DFT results

According to RPBE, Co substituting for Al at the coincidence interface of Al3Sc(111) with Ti(0001) (one solute atom per 0.87 nm², matched at 1:4 surface cells, rotated by 0°, Ti strained by -1.6% and -1.6%) (remark: not checked against measurements; an idealized interface, with no sites tried inside the Ti) has a segregation energy from a substitutional site in bulk Al3Sc (negative if bound) (most stable site) of 0.24 eV.

According to PBEsol, substitutional Mo on the Sc sublattice at the L12 Al3Sc Σ11[1-10](113) STGB (one solute atom per 1.11 nm²) (remark: not checked against measurements) has a segregation energy from a substitutional site in bulk Al3Sc (negative if bound) (most stable site) of -0.76 eV.

According to r2SCAN, P_Sc at the CSL interface between Al3Sc(111) and 3C-SiC(111) with Si termination of the 3C-SiC (substituting on the most open Sc site, one solute atom per 1.16 nm², matched at 4:13 surface cells, rotated by 13.9°, SiC strained by 4.1% and 4.1%) (remark: not checked against measurements; an idealized interface, with no sites tried inside the SiC; the solute relaxes over 1 Å off that site) has a segregation energy from a substitutional site in bulk Al3Sc (negative if bound) of -1.39 eV.

According to RPBE, interfacial Cu replacing Sc in the CSL-matched Al3Sc(111)/AlN(000-1) interface with N-terminated wurtzite AlN (one solute atom per 1.16 nm², matched at 4:13 surface cells, rotated by 13.9°, AlN strained by 3.2% and 3.2%) (remark: not checked against measurements; an idealized interface, with no sites tried inside the AlN) has a segregation energy from a substitutional site in bulk Al3Sc (negative if bound) (most stable site) of -1.33 eV.